{"formula": "the reactant complex of the gas-phase protolysis Ru(Me-amd)2(CO)2 + (CH3)3CNH2 → Ru((CH3)3CNH)(Me-amd)(CO)2 + HMe-amd", "case": "singlet; HMe-amd: N,N'-dimethylacetamidine, Me-amd: N,N'-dimethylacetamidinate", "xc": "ωB97X-D3(BJ)", "entropy at 298 K and 1 bar relative to the separated reactants [J/(mol K)]": -212.3, "total Hirshfeld charge on the first reactant's atoms [e]": -0.14}
{"formula": "ScBr3···SiF2 reactant complex on the gas-phase insertion pathway to Sc(SiBrF2)Br2", "case": "singlet", "xc": "ωB97X-D3(BJ)", "entropy at 298 K and 1 bar relative to the separated reactants [J/(mol K)]": -153.1, "Sc-F distance (additional bond between the two reactants) [Å]": 2.05, "Sc-F Mayer bond order (additional bond between the two reactants)": 0.36, "total Hirshfeld charge on the first reactant's atoms [e]": -0.01}
{"formula": "reactant complex of the gas-phase oxidative addition Ru(acac)2(CO) + HI → RuH(acac)2I(CO)", "case": "singlet; acac: acetylacetonate", "xc": "ωB97X-D3(BJ)", "entropy at 298 K and 1 bar relative to the separated reactants [J/(mol K)]": -130.8, "total Hirshfeld charge on the first reactant's atoms [e]": -0.23}